CaPd5AlGa (space group I4mm); r²SCAN; average DOS within approximately ±0.2 eV of the Fermi level: 0.343 states/eV per atom
K2NaLaF6 (space group I4/m); HSE; calculated Eg (direct): 8.339 eV
CsBe2I5 (space group C2); r²SCAN; volume per atom: 38.9 Å³/atom
Ag2HgGeSOTe2 (space group P1), -1% biaxial strain in the (001) plane; GGA-PBEsol; volume per atom: 23.0 Å³/atom
KHg4Bi3 (space group P4/mmm); r²SCAN; average DOS within approximately ±0.2 eV of the Fermi level: 0.374 states/eV per atom
Nb3GaC2 (space group P63/mmc); SevenNet-0 (machine-learned potential); lowest optical-branch frequency at the BZ center (negative for an imaginary mode): 40.85 cm^-1
CsCl-type CdLa (space group Pm-3m); r2SCAN+SOC (remark: doubtful: it includes the strain energy of another functional's geometry); formation energy from the elements: -0.38 eV atom⁻¹
Hg2Mg2STe3 (space group Pmmm); optB88-vdW; calculated bandgap energy: 0.00 eV
Rb2InBiBr6 (space group Fm-3m); LDA (remark: without LO-TO splitting); highest optical phonon frequency at Γ: 161 cm^-1
MoPO5 (space group C2/c), under an applied pressure of 2 GPa; GGA-PBEsol; calculated bandgap energy: 0.00 eV
A15 V3Au, -0.5% strain applied along the [001] axis; r²SCAN; average DOS within approximately ±0.2 eV of the Fermi level: 1.594 states/eV per atom; energy relative to the unstrained structure: 0.402 meV per atom; applied uniaxial stress (σ > 0 for tension): -1.691 GPa
TiTaNi2Al4 (space group Pmm2); PET-OMat-S (machine-learned potential); formation energy from the elements: -0.33 eV atom⁻¹
GaCdBi2 (space group Fm-3m); r²SCAN; mass per unit volume: 9.389 g cm⁻³; mean nearest-neighbour distance: 3.254 Å; a-axis lattice constant: 7.516 Å; mean distance between the cadmium site and the 8 closest atoms: 3.254 Å
Sr2Fe4GeP3 (space group Amm2); GGA-PBEsol; formation energy from the elements: -0.76 eV atom⁻¹
VAlO3 (space group P63/mmc), moments alternating up-down-up-down; HSE; maximum site-projected spin moment: 1.872 μ_B; energy with respect to the calculation started from parallel spins: 0.028 meV per V atom
Cs2Rb2Mg4Sb3As (space group I4mm); HISS; elastic modulus C13: 11.44 GPa; elastic modulus C33: 23.79 GPa; elastic modulus C44: 8.96 GPa; Poisson's ratio (Voigt–Reuss–Hill average): 0.226; longitudinal wave velocity of the polycrystalline aggregate: 3.102 km/s; polycrystalline shear wave velocity: 1.846 km/s
Ba5Hf4O13 (space group I4/mmm); r²SCAN; conduction-band effective mass: 0.52 m_0
Pb2STe (space group P4/mmm); GGA-PBEsol; elastic modulus C44: 15.43 GPa; Poisson's ratio (Voigt–Reuss–Hill average): 0.258; longitudinal wave velocity of the polycrystalline aggregate: 3.331 km/s; polycrystalline shear wave velocity: 1.902 km/s; elastic Debye temperature θD: 203.0 K
CuBiO2 (space group P21/m); EV93; harmonic mean of the directional hole effective masses: 1.431 m_0
La2AgSi2 (space group C2/m); PET-OMAD-S (machine-learned potential); shear modulus (VRH average): 41.29 GPa; Hill-averaged Young's modulus: 102.8 GPa; Poisson's ratio (Voigt–Reuss–Hill average): 0.245; longitudinal wave velocity of the polycrystalline aggregate: 4.383 km/s; polycrystalline shear wave velocity: 2.547 km/s; elastic Debye temperature θD: 295.6 K
NaGdRuH6 (space group F-43m); GGA-PBEsol; formation energy from the elements: -0.54 eV atom⁻¹
ZnVAlO4 (space group Imma), spins ferromagnetic; r²SCAN; formation energy from the elements: -2.67 eV atom⁻¹
Nb2IrAl3 (space group P63/mmc); rev-vdW-DF2 (remark: doubtful: it includes the strain energy of another functional's geometry); formation energy from the elements: -0.62 eV atom⁻¹
MgCdCo2Ni2In2 (space group P-4m2), under an applied pressure of 8 GPa; PBEsol+DMFT; largest persistent d-electron local moment in the paramagnet: 0.340 μ_B; largest instantaneous d-shell magnetic moment: 1.374 μ_B; mass enhancement factor: 1.582
Zr12ScAl5N6 (space group P-62m); GGA-PBEsol; average DOS within approximately ±0.4 eV of the Fermi level: 0.521 states/eV per atom
N3Cl (space group Cmc21), at 1 GPa; TASK; conduction-band effective mass: 1.86 m_0
NaLi2Rh3S6 (space group R-3); GGA-PBEsol; volume per atom: 16.2 Å³/atom
TaV3Co4Ge4 (space group P-1); r²SCAN; volume per atom: 12.9 Å³/atom
CHBr3 (space group P63), under an applied pressure of 8 GPa; HSE06+D3; conduction-band effective mass: 0.68 m_0
Ti2MoRh (space group Fm-3m), with the lattice vectors of Ti2MoCo; LAK; average DOS within approximately ±0.2 eV of the Fermi level: 0.822 states/eV per atom; average electron speed at the Fermi level: 3.920 10⁵ m/s
C4H9Cl2F3O3PSeSb (space group P21/c); r2SCAN+D3(BJ); conduction-band effective mass: 2.26 m_0
C18H10Cl2O2Se2 (space group P-1), under an applied pressure of 1 GPa; r2SCAN+rVV10; calculated Eg (direct): 1.213 eV